Q: What does HSE06 on r2SCAN geometries give for InGaZnO$_{4}$ (space group R3m) doped with 3.1×10²¹ cm⁻³ Si on 25% of the Zn sites (crystal with Ga and Zn in separate layers, periodic array of neutral dopants, at the undoped r2SCAN lattice, no spin-orbit coupling) (remark: this method missed its lab check)?
A: The calculated energy gap change of the dopant-free host with an equal number of excess electrons in a homogeneous neutralizing background is -0.433 eV, the blue shift of the absorption edge of the undoped host at the same electron concentration in jellium is 2.531 eV, the m*$_{e}$,opt of the undoped host at matched carrier density with jellium compensation is 0.707 m_e and the unscreened ħω_p (undoped host, same electron count, jellium background) is 3.46 eV.

Q: What does LAK on r2SCAN geometries give for P-doped 3C-SiC (F-43m, 4.5×10²⁰ cm⁻³, 0.926% of Si sites substituted) (periodic array of neutral dopants, at the undoped r2SCAN lattice, no spin-orbit coupling) (remark: the same calculation in HSE06 missed its lab check)?
A: The calculated energy gap change of the dopant-free host with an equal number of excess electrons in a homogeneous neutralizing background is -0.015 eV, the m*$_{e}$,opt of the undoped host at matched carrier density with jellium compensation is 0.336 m_e and the unscreened ħω_p (undoped host, same electron count, jellium background) is 1.36 eV.

Task: estimate the r2SCAN meta-GGA result for P6_3mc GaN with a substitutional Se_N concentration of 9.2×10²⁰ cm⁻³ (2.08% of N sites) (periodic array of neutral dopants, at the undoped r2SCAN lattice, no spin-orbit coupling) (remark: the same calculation in HSE06 missed its lab check).
Answer: calculated energy gap change of the dopant-free host with an equal number of excess electrons in a homogeneous neutralizing background -0.017 eV, blue shift of the absorption edge of the undoped host at the same electron concentration in jellium 1.316 eV, m*$_{e}$,opt of the undoped host at matched carrier density with jellium compensation 0.419 m_e and unscreened ħω_p (undoped host, same electron count, jellium background) 1.73 eV

Task: estimate the r2SCAN meta-GGA result for Cd-doped GaAs (F-43m, 3.4×10²⁰ cm⁻³, 1.56% of Ga sites substituted) (periodic array of neutral dopants, at the undoped r2SCAN lattice, no spin-orbit coupling) (remark: the same calculation in HSE06 missed its lab check).
Answer: calculated band-gap change ΔE$_{g}$ for jellium hole doping of the pure host to the same carrier concentration 0.003 eV, blue shift of the absorption edge of the undoped host at the same hole concentration in jellium 0.287 eV, optical mass of the pristine host at the same hole density with compensating jellium 0.397 m_e and unscreened plasma energy of the undoped host at the same hole concentration with a jellium background 1.09 eV

Task: estimate the r2SCAN meta-GGA result for Sn-doped InAs (F-43m, 6.6×10²⁰ cm⁻³, 3.7% of In sites substituted) (periodic array of neutral dopants, at the undoped r2SCAN+rVV10 lattice, no spin-orbit coupling) (remark: the same calculation in HSE06 missed its lab check).
Answer: calculated energy gap change of the dopant-free host with an equal number of excess electrons in a homogeneous neutralizing background -0.009 eV

Q: What does TASK on r2SCAN+rVV10 geometries give for 2H-MoS2 (P63/mmc) with V on 4.17% of the Mo sites (7.7×10²⁰ cm⁻³) (bulk layered crystal, periodic array of neutral dopants, at the undoped r2SCAN+rVV10 lattice, no spin-orbit coupling) (remark: the same calculation in HSE06 missed its lab check; the band edge that is followed isn't the host's outermost in this method)?
A: The calculated band-gap change ΔE$_{g}$ for jellium hole doping of the pure host to the same carrier concentration is 0.007 eV.

Q: What does r2SCAN meta-GGA give for Mg-doped GaAs (F-43m, 8.1×10²⁰ cm⁻³, 3.7% of Ga sites substituted) (periodic array of neutral dopants, at the undoped r2SCAN lattice, no spin-orbit coupling) (remark: the same calculation in HSE06 missed its lab check)?
A: The calculated band-gap change ΔE$_{g}$ for jellium hole doping of the pure host to the same carrier concentration is 0.007 eV, the blue shift of the absorption edge of the undoped host at the same hole concentration in jellium is 0.477 eV, the optical mass of the pristine host at the same hole density with compensating jellium is 0.415 m_e and the unscreened plasma energy of the undoped host at the same hole concentration with a jellium background is 1.64 eV.

Q: What does r2SCAN meta-GGA give for Si$_{3}$Ge in the P-4m2 structure with phosphorus substituting for 12.5% of the germanium (1.5×10²¹ dopant atoms per cm³) (ordered alloy, periodic array of neutral dopants, at the undoped r2SCAN lattice, no spin-orbit coupling) (remark: the same calculation in HSE06 missed its lab check)?
A: The calculated energy gap change of the dopant-free host with an equal number of excess electrons in a homogeneous neutralizing background is -0.006 eV.

Q: What does LAK on r2SCAN geometries give for In2O3 (Ia-3) with F on 2.08% of the O sites (9.5×10²⁰ cm⁻³) (periodic array of neutral dopants, at the undoped r2SCAN lattice, no spin-orbit coupling) (remark: the same calculation in HSE06 missed its lab check)?
A: The calculated energy gap change of the dopant-free host with an equal number of excess electrons in a homogeneous neutralizing background is -0.006 eV, the blue shift of the absorption edge of the undoped host at the same electron concentration in jellium is 1.180 eV, the m*$_{e}$,opt of the undoped host at matched carrier density with jellium compensation is 0.392 m_e and the unscreened ħω_p (undoped host, same electron count, jellium background) is 1.83 eV.

Q: What does r2SCAN meta-GGA give for Ge-doped GaAs (F-43m, 6.9×10²⁰ cm⁻³, 3.12% of Ga sites substituted) (periodic array of neutral dopants, at the undoped r2SCAN lattice, no spin-orbit coupling) (remark: the same calculation in HSE06 missed its lab check)?
A: The calculated energy gap change of the dopant-free host with an equal number of excess electrons in a homogeneous neutralizing background is -0.004 eV.

Task: estimate the TASK on r2SCAN geometries result for Si-doped InAs (F-43m, 2.8×10²⁰ cm⁻³, 1.56% of As sites substituted) (periodic array of neutral dopants, at the undoped r2SCAN+rVV10 lattice, no spin-orbit coupling) (remark: the same calculation in HSE06 missed its lab check).
Answer: calculated band-gap change ΔE$_{g}$ for jellium hole doping of the pure host to the same carrier concentration 0.006 eV, blue shift of the absorption edge of the undoped host at the same hole concentration in jellium 0.251 eV, optical mass of the pristine host at the same hole density with compensating jellium 0.452 m_e and unscreened plasma energy of the undoped host at the same hole concentration with a jellium background 0.920 eV

Q: What does LAK on r2SCAN geometries give for Si:In (Fd-3m, [In] = 7.7×10²⁰ cm⁻³, 1.56% of Si sites) (periodic array of neutral dopants, at the undoped r2SCAN lattice, no spin-orbit coupling) (remark: the same calculation in HSE06 missed its lab check)?
A: The calculated band-gap change ΔE$_{g}$ for jellium hole doping of the pure host to the same carrier concentration is 0.016 eV, the optical mass of the pristine host at the same hole density with compensating jellium is 0.382 m_e and the unscreened plasma energy of the undoped host at the same hole concentration with a jellium background is 1.67 eV.

Q: What does TASK on r2SCAN geometries give for InGaZnO4 (R3m) with Hf on 11.1% of the Zn sites (1.4×10²¹ cm⁻³) (crystal with Ga and Zn in separate layers, periodic array of neutral dopants, at the undoped r2SCAN lattice, no spin-orbit coupling) (remark: the same calculation in HSE06 missed its lab check)?
A: The calculated energy gap change of the dopant-free host with an equal number of excess electrons in a homogeneous neutralizing background is -0.064 eV, the blue shift of the absorption edge of the undoped host at the same electron concentration in jellium is 1.755 eV, the m*$_{e}$,opt of the undoped host at matched carrier density with jellium compensation is 0.624 m_e and the unscreened ħω_p (undoped host, same electron count, jellium background) is 2.45 eV.

Q: What does LAK on r2SCAN geometries give for Ge-doped GaAs (F-43m, 6.25% of As sites substituted, 1.4×10²¹ cm⁻³) (periodic array of neutral dopants, at the undoped r2SCAN lattice, no spin-orbit coupling) (remark: the same calculation in HSE06 missed its lab check)?
A: The calculated band-gap change ΔE$_{g}$ for jellium hole doping of the pure host to the same carrier concentration is 0.001 eV, the blue shift of the absorption edge of the undoped host at the same hole concentration in jellium is 0.626 eV, the optical mass of the pristine host at the same hole density with compensating jellium is 0.456 m_e and the unscreened plasma energy of the undoped host at the same hole concentration with a jellium background is 2.04 eV.

Task: estimate the r2SCAN meta-GGA result for the 3C polytype of SiC (F-43m) with bismuth substituting for 6.25% of the silicon at a dopant density of 3.0×10²¹ cm⁻³ (periodic array of neutral dopants, at the undoped r2SCAN lattice, no spin-orbit coupling) (remark: the same calculation in HSE06 missed its lab check).
Answer: calculated energy gap change of the dopant-free host with an equal number of excess electrons in a homogeneous neutralizing background -0.027 eV, m*$_{e}$,opt of the undoped host at matched carrier density with jellium compensation 0.411 m_e and unscreened ħω_p (undoped host, same electron count, jellium background) 3.18 eV

Q: What does r2SCAN meta-GGA give for Ge:Ga (Fd-3m, [Ga] = 3.4×10²⁰ cm⁻³, 0.781% of Ge sites) (periodic array of neutral dopants, at the undoped r2SCAN lattice, no spin-orbit coupling, conduction band edge taken at L) (remark: the same calculation in HSE06 missed its lab check; the band edge that is followed isn't the host's outermost in this method)?
A: The calculated band-gap change ΔE$_{g}$ for jellium hole doping of the pure host to the same carrier concentration is 0.004 eV.

Task: estimate the r2SCAN meta-GGA result for crystalline InGaZnO$_{4}$ (R3m) containing 7.7×10²⁰ cm⁻³ of substitutional F on 1.56% of the O positions (crystal with Ga and Zn in separate layers, periodic array of neutral dopants, site beside 1 Ga and 3 Zn, at the undoped r2SCAN lattice, site symmetry 3m, no spin-orbit coupling) (remark: the same calculation in HSE06 missed its lab check; another form is close in energy, and other methods may prefer it).
Answer: calculated energy gap change of the dopant-free host with an equal number of excess electrons in a homogeneous neutralizing background -0.001 eV, blue shift of the absorption edge of the undoped host at the same electron concentration in jellium 1.007 eV, m*$_{e}$,opt of the undoped host at matched carrier density with jellium compensation 0.390 m_e and unscreened ħω_p (undoped host, same electron count, jellium background) 1.65 eV

Task: estimate the LAK on r2SCAN geometries result for silicon (space group Fd-3m) with a substitutional indium concentration of 1.5×10²¹ atoms/cm³ (3.12 at.%) (periodic array of neutral dopants, at the undoped r2SCAN lattice, no spin-orbit coupling) (remark: the same calculation in HSE06 missed its lab check).
Answer: calculated band-gap change ΔE$_{g}$ for jellium hole doping of the pure host to the same carrier concentration 0.032 eV, optical mass of the pristine host at the same hole density with compensating jellium 0.411 m_e and unscreened plasma energy of the undoped host at the same hole concentration with a jellium background 2.28 eV

Q: What does r2SCAN on r2SCAN+rVV10 geometries give for hexagonal 2H-WSe$_{2}$ (P63/mmc) with Se sites 1% occupied by As (3.2×10²⁰ dopants/cm³) (bulk layered crystal, periodic array of neutral dopants, at the undoped r2SCAN+rVV10 lattice, no spin-orbit coupling) (remark: the same calculation in HSE06 missed its lab check)?
A: The calculated band-gap change ΔE$_{g}$ for jellium hole doping of the pure host to the same carrier concentration is 0.005 eV.

Q: What does TASK on r2SCAN geometries give for Sb-doped SiGe (F-43m, 6.25% of Si sites substituted, 1.5×10²¹ cm⁻³) (ordered alloy, periodic array of neutral dopants, at the undoped r2SCAN lattice, no spin-orbit coupling) (remark: the same calculation in HSE06 missed its lab check)?
A: The calculated energy gap change of the dopant-free host with an equal number of excess electrons in a homogeneous neutralizing background is -0.048 eV.

Task: estimate the HSE06 on r2SCAN geometries result for Sb-doped 4H-SiC (P6₃mc, 1.3×10²¹ cm⁻³, 2.78% of Si sites substituted) (periodic array of neutral dopants, site beside 4 C (quasi-cubic), at the undoped r2SCAN lattice, site symmetry 3m, no spin-orbit coupling) (remark: this method missed its lab check; another form is close in energy, and other methods may prefer it).
Answer: calculated energy gap change of the dopant-free host with an equal number of excess electrons in a homogeneous neutralizing background -0.046 eV, m*$_{e}$,opt of the undoped host at matched carrier density with jellium compensation 0.427 m_e and unscreened ħω_p (undoped host, same electron count, jellium background) 2.08 eV

Task: estimate the r2SCAN meta-GGA result for Be-doped InAs (F-43m, 6.6×10²⁰ cm⁻³, 3.7% of In sites substituted) (periodic array of neutral dopants, at the undoped r2SCAN+rVV10 lattice, no spin-orbit coupling) (remark: the same calculation in HSE06 missed its lab check).
Answer: calculated band-gap change ΔE$_{g}$ for jellium hole doping of the pure host to the same carrier concentration 0.012 eV, blue shift of the absorption edge of the undoped host at the same hole concentration in jellium 0.442 eV, optical mass of the pristine host at the same hole density with compensating jellium 0.482 m_e and unscreened plasma energy of the undoped host at the same hole concentration with a jellium background 1.37 eV

Q: What does r2SCAN meta-GGA give for monoclinic β-Ga$_{2}$O$_{3}$ (C2/m) with 1.67% of the Ga atoms replaced by Hf (6.3×10²⁰ cm⁻³) (periodic array of neutral dopants, site beside 6 O, at the undoped r2SCAN lattice, no spin-orbit coupling) (remark: the same calculation in HSE06 missed its lab check)?
A: The calculated energy gap change of the dopant-free host with an equal number of excess electrons in a homogeneous neutralizing background is -0.008 eV, the blue shift of the absorption edge of the undoped host at the same electron concentration in jellium is 0.840 eV, the m*$_{e}$,opt of the undoped host at matched carrier density with jellium compensation is 0.389 m_e and the unscreened ħω_p (undoped host, same electron count, jellium background) is 1.50 eV.

Q: What does r2SCAN meta-GGA give for B-doped SiGe (F-43m, 6.25% of Si sites substituted, 1.5×10²¹ cm⁻³) (ordered alloy, periodic array of neutral dopants, at the undoped r2SCAN lattice, no spin-orbit coupling) (remark: the same calculation in HSE06 missed its lab check)?
A: The calculated band-gap change ΔE$_{g}$ for jellium hole doping of the pure host to the same carrier concentration is 0.032 eV, the optical mass of the pristine host at the same hole density with compensating jellium is 0.349 m_e and the unscreened plasma energy of the undoped host at the same hole concentration with a jellium background is 2.41 eV.

Task: estimate the LAK on r2SCAN geometries result for C-doped GaAs (F-43m, 8.1×10²⁰ cm⁻³, 3.7% of As sites substituted) (periodic array of neutral dopants, at the undoped r2SCAN lattice, no spin-orbit coupling) (remark: the same calculation in HSE06 missed its lab check).
Answer: calculated band-gap change ΔE$_{g}$ for jellium hole doping of the pure host to the same carrier concentration 0.000 eV, blue shift of the absorption edge of the undoped host at the same hole concentration in jellium 0.453 eV, optical mass of the pristine host at the same hole density with compensating jellium 0.433 m_e and unscreened plasma energy of the undoped host at the same hole concentration with a jellium background 1.61 eV

Q: What does LAK on r2SCAN geometries give for Si (Fd-3m) with Al on 3.12% of the Si sites (1.5×10²¹ cm⁻³) (periodic array of neutral dopants, at the undoped r2SCAN lattice, no spin-orbit coupling) (remark: the same calculation in HSE06 missed its lab check)?
A: The calculated band-gap change ΔE$_{g}$ for jellium hole doping of the pure host to the same carrier concentration is 0.032 eV, the optical mass of the pristine host at the same hole density with compensating jellium is 0.411 m_e and the unscreened plasma energy of the undoped host at the same hole concentration with a jellium background is 2.28 eV.

Task: estimate the TASK on r2SCAN geometries result for SiGe (F-43m) with In on 3.7% of the Si sites (8.7×10²⁰ cm⁻³) (ordered alloy, periodic array of neutral dopants, at the undoped r2SCAN lattice, no spin-orbit coupling) (remark: the same calculation in HSE06 missed its lab check).
Answer: calculated band-gap change ΔE$_{g}$ for jellium hole doping of the pure host to the same carrier concentration 0.021 eV, optical mass of the pristine host at the same hole density with compensating jellium 0.302 m_e and unscreened plasma energy of the undoped host at the same hole concentration with a jellium background 1.99 eV

Q: What does LAK on r2SCAN geometries give for In$_{2}$O$_{3}$ (Ia-3) doped with tin to 9.5×10²⁰ cm⁻³ (3.12% of the indium sites) (periodic array of neutral dopants, site beside 6 O, at the undoped r2SCAN lattice, site symmetry -3, no spin-orbit coupling) (remark: the same calculation in HSE06 missed its lab check; another form is close in energy, and other methods may prefer it)?
A: The calculated energy gap change of the dopant-free host with an equal number of excess electrons in a homogeneous neutralizing background is -0.006 eV, the blue shift of the absorption edge of the undoped host at the same electron concentration in jellium is 1.180 eV, the m*$_{e}$,opt of the undoped host at matched carrier density with jellium compensation is 0.392 m_e and the unscreened ħω_p (undoped host, same electron count, jellium background) is 1.83 eV.

Q: What does LAK on r2SCAN geometries give for In2O3 (Ia-3) with Cl on 4.17% of the O sites (1.9×10²¹ cm⁻³) (periodic array of neutral dopants, at the undoped r2SCAN lattice, no spin-orbit coupling) (remark: the same calculation in HSE06 missed its lab check)?
A: The calculated energy gap change of the dopant-free host with an equal number of excess electrons in a homogeneous neutralizing background is -0.014 eV, the blue shift of the absorption edge of the undoped host at the same electron concentration in jellium is 1.671 eV, the m*$_{e}$,opt of the undoped host at matched carrier density with jellium compensation is 0.462 m_e and the unscreened ħω_p (undoped host, same electron count, jellium background) is 2.39 eV.

Task: estimate the r2SCAN meta-GGA result for InGaZnO$_{4}$ (space group R3m) doped with 1.4×10²¹ cm⁻³ W on 11.1% of the Ga sites (crystal with Ga and Zn in separate layers, periodic array of neutral dopants, at the undoped r2SCAN lattice, site symmetry m, no spin-orbit coupling) (remark: the same calculation in HSE06 missed its lab check; another form is close in energy, and other methods may prefer it).
Answer: calculated energy gap change of the dopant-free host with an equal number of excess electrons in a homogeneous neutralizing background -0.002 eV, blue shift of the absorption edge of the undoped host at the same electron concentration in jellium 1.354 eV, m*$_{e}$,opt of the undoped host at matched carrier density with jellium compensation 0.465 m_e and unscreened ħω_p (undoped host, same electron count, jellium background) 2.01 eV

Q: What does r2SCAN meta-GGA give for InGaZnO$_{4}$ (space group R3m) doped with 1.4×10²¹ cm⁻³ Si on 11.1% of the Zn sites (crystal with Ga and Zn in separate layers, periodic array of neutral dopants, at the undoped r2SCAN lattice, no spin-orbit coupling) (remark: the same calculation in HSE06 missed its lab check)?
A: The calculated energy gap change of the dopant-free host with an equal number of excess electrons in a homogeneous neutralizing background is -0.001 eV, the blue shift of the absorption edge of the undoped host at the same electron concentration in jellium is 1.893 eV, the m*$_{e}$,opt of the undoped host at matched carrier density with jellium compensation is 0.633 m_e and the unscreened ħω_p (undoped host, same electron count, jellium background) is 2.44 eV.

Task: estimate the r2SCAN meta-GGA result for Si$_{3}$Ge:Te (P-4m2, 4.17% of Si sites, [Te] = 1.5×10²¹ cm⁻³) (ordered alloy, periodic array of neutral dopants, site beside 2 Si and 2 Ge, at the undoped r2SCAN lattice, site symmetry mm2, no spin-orbit coupling) (remark: the same calculation in HSE06 missed its lab check; another form is close in energy, and other methods may prefer it).
Answer: calculated energy gap change of the dopant-free host with an equal number of excess electrons in a homogeneous neutralizing background -0.017 eV